Calculated properties

Q: What does r²SCAN+rVV10 give for Pb3Zr2N2S2 in P3m1?
A: The mean atomic volume is 21.4 Å3/atom.

Task: estimate the r²SCAN+rVV10 result for Li2SeCl6 in P1.
Answer: mean atomic volume 22.4 Å3/atom

Task: estimate the r2SCAN meta-GGA result for LaBN in C2/m, #12.
Answer: mean atomic volume 14.9 Å3/atom

Task: estimate the rev-vdW-DF2 result for Na2PtBr4 in I4/m, #87.
Answer: mean atomic volume 28.6 Å3/atom

Task: estimate the r2SCAN meta-GGA result for LiDyPb2 in P4/mmm, #123.
Answer: mean atomic volume 25.2 Å3/atom

Task: estimate the r2SCAN meta-GGA result for Rb2SrGeO4 in Pc, #7.
Answer: mean atomic volume 20.7 Å3/atom

Q: What does r2SCAN meta-GGA give for Sr2H2(BH4)I in R3m, #160?
A: The mean atomic volume is 18.3 Å3/atom.

Task: estimate the r2SCAN meta-GGA result for Li7CaCu in P4mm.
Answer: mean atomic volume 21.3 Å3/atom